- HfZrO4 [Pmmn]: DFT (PBEsol) formation energy -3.59 eV/atom